Simulation summary

Calculations on the Ti4Al(100) surface (Imma) (t_film = 6.6 Å) with rev-vdW-DF2 (remark: doubtful: it includes the strain energy of another functional's geometry) yield a surface energy per unit area of 2.10 J m-2.
With DFT-PBEsol, we obtain for the TiMnFeAl(110) surface (F-43m) (t_film = 4.1 Å) (remark: doubtful) a surface energy per unit area of 2.33 J m-2.